Simulation summary

BaCuAl2 (space group R-3m, no. 166) / r2SCAN / wavelength of the reflectance dip 450 nm / R_min at the reflectivity dip 39 %
Sc4SeS4 (space group C2/m, no. 12) / r2SCAN / mean Bader basin volume V_Bader of Sc 10.6 Å³ / mean Bader basin volume V_Bader of Se 27.8 Å³ / mean Bader basin volume V_Bader of S 28.2 Å³
Bi4As3Te (space group Pm, no. 6) / r2SCAN+rVV10 / elastic tensor component C44 24.4 GPa / elastic tensor component C55 27.7 GPa / elastic tensor component C66 15.6 GPa / elastic tensor component C15 -9.2 GPa / elastic tensor component C25 22.0 GPa / elastic tensor component C35 -1.0 GPa
langasite-type Sr3Ga3NbSi2O14 / HSE06 / calculated E_g (direct) 5.43 eV / calculated band gap in the presence of spin-orbit coupling 5.35 eV
GaAlN2 (space group I-42d, no. 122) / r2SCAN / absolute value of eQV_zz/h at the aluminum nucleus 0.758 MHz / highest pure quadrupole resonance frequency of aluminum 0.227 MHz / V_zz(N) -2.09 ×10²¹ V/m² / (V_xx − V_yy)/V_zz at the N site 0.81 / absolute value of eQV_zz/h at the nitrogen nucleus 1.03 MHz / highest pure quadrupole resonance frequency of nitrogen 0.982 MHz
InMoO4 (space group P-3m1, no. 164) / r2SCAN+U / mean net atomic charge of In from Bader analysis 1.54 e / mean net atomic charge of Mo from Bader analysis 2.78 e / mean net atomic charge of O from Bader analysis -1.08 e
Ca2LaRh (space group Pnma, no. 62) / r2SCAN / La 5d orbital occupancy per atom 2.5 / La 5d-band center vs. E_F (occupied states) -1.77 eV / La 4f orbital occupancy per atom 0.2 / La 4f-band center vs. E_F (occupied states) -2.16 eV / Rh 4d orbital occupancy per atom 8.6 / Rh 4d-band center vs. E_F (occupied states) -2.55 eV
Ba3Y3ScTe8 (space group R-3m, no. 166) / r2SCAN+rVV10 / ΔH_f -1.77 eV/atom